When rock salt PoSr is calculated with DFT (r2SCAN), the elastic shear modulus is 20 GPa and the elastic modulus is 49 GPa.
We ran DFT (r2SCAN) on Al2CuMn [I4/mmm] and found that its mass density is 5.33 g/cc, its decomposition energy ΔEd (compound minus competing phases) is 66 meV per atom, its atomization energy per atom is 3.79 eV/atom and its total DOS at the Fermi energy is 0.44 per eV per atom.
We ran DFT (r2SCAN) on CS3Y4 [I4/mmm] and found that its E_f is -1.88 eV/atom.
We ran hybrid DFT (HSE06) on K3InP2 [Ibam] and found that its average volume per atom is 31.7 Å^3/atom.
We ran r2SCAN+U on O9TiV3 [C2/m] and found that its average volume per atom is 11.9 Å^3/atom.
When WC-type SeZr is calculated with r2SCAN+rVV10, the calculated energy band gap is 0.00 eV.
When La4O4S3 [Amm2] is calculated with r2SCAN+rVV10, the net magnetization is 0.00 μ_B/atom.
We ran r2SCAN, against HSE06's band edges on Mn on Ca's site in Ca4ZrTi3Si4O20 [P-1] and found that its donor ionization energy is 2.63 eV and its deepest defect level measured from the nearest band edge is 2.21 eV.
We ran the study of adsorption in HSE06 (starting from r2SCAN's structures) on the (001) surface of MgZr3Zn4 [I4/mmm] and found that its sulfur adsorption energy calculated with the HSE06 hybrid functional is -3.20 eV.
We ran hybrid DFT (HSE06) on GaO6Y3 [Cmc21] and found that its smallest HSE06 direct gap between the first and second conduction bands near the band edge (up to 5 eV) is 0.92 eV.
When the (10-12) surface of LiAl5 [P6/mmm] is calculated with r2SCAN+rVV10, the E_surf is 0.80 J m-2.
When In2K3Te4 [Pnnm] is calculated with TASK, the calculated energy band gap is 0.00 eV.
When In24O56TaV7 [Fmm2] is calculated with DFT (r2SCAN), the net magnetization is 0.00 μ_B/atom.
We ran DFT (r2SCAN) on Ag13Zn2 [C2/m] and found that its E_f is -0.01 eV/atom.
We ran DFT (r2SCAN) on Co2Ga8Tc [Cmmm] and found that its elastic shear modulus is 55 GPa and its elastic modulus is 143 GPa.
When the (10-14) GaSnSr surface [P63/mmc] is calculated with r2SCAN+rVV10, the E_surf is 0.70 J m-2.
When AgSiY [P-62m] is calculated with DFT (r2SCAN), the surface energy for the energetically favored orientation and termination is 1.33 J m-2.
When the (114) surface of Sr3Bi4 [Cmcm] is calculated with DFT (r2SCAN), the electron work function is 3.48 eV.
We ran r2SCAN+rVV10 on the (061) surface of Hf6Zr3N [Cmc21] and found that its E_surf is 2.20 J m-2.
When an Ag interstitial (Ag(i)) in Cd2OSe [I-42d] is calculated with a hydrogen-like model (on r2SCAN's band mass) (remark: a hydrogen-like estimate), the donor ionization energy is 0.01 eV.
We ran r2SCANh on Ba5Ga6O14 [Cmc21] and found that its calculated energy band gap is 4.40 eV.
When Hg8MoTe12Zn3 [P1] is calculated with r2SCAN+rVV10, the average volume per atom is 32.6 Å^3/atom.
When MgHg2Cd2Te5 [I-4m2] is calculated with HSE06+D3, the calculated energy band gap is 1.16 eV.
When the (3 1 0) PrPt2Zn4 surface [P42/mnm] is calculated with DFT (r2SCAN), the E_surf is 1.26 J m-2.